Simulation summary

Q: What does PBEsol give for CaSrSTe (R3m)?
A: The theoretical Eg^dir is 2.132 eV.

Task: estimate the SevenNet-0 (machine-learned potential) result for Li2Tl2SiS6 (Cc).
Answer: heat of formation -0.65 eV/atom